First-principles data

## RbK2LuV2O8 [P-3m1]
DFT (r2SCAN) results
absolute value of eQV_zz/h at the potassium nucleus: 0.501 MHz
frequency of the uppermost K NQR line: 0.250 MHz
zz component of the Lu electric-field-gradient tensor in its principal axis system: -3.28 ×10²¹ V/m²
electric field gradient asymmetry η at the lutetium nucleus: 0.00
absolute value of eQV_zz/h at the lutetium nucleus: 276 MHz
frequency of the uppermost Lu NQR line: 59.2 MHz